Calculated properties

At the rev-vdW-DF2 level, PdPtS2Se2 (space group No. 4) shows a lattice constant a of 5.628 angstrom, a b-axis length of 7.792 angstrom, a unit cell dimension c of 5.741 angstrom, a density of 6.907 g/cm³, a mean distance to the closest neighbouring atom of 2.309 angstrom and a lattice parameter β (conventional cell) of 90.09 °.

According to PBE, Cd2Mg2O7Zn3 (space group No. 160) (+2.4% biaxial strain in the (0001) plane) has a lattice constant a of 3.429 angstrom, a unit cell dimension c of 57.66 angstrom, a density of 4.935 g/cm³, a mean distance to the closest neighbouring atom of 2.026 angstrom, a shortest center-to-vertex distance in the Zn coordination polyhedron of 1.977 angstrom and a maximum distance from Zn to its first-shell neighbors of 2.071 angstrom.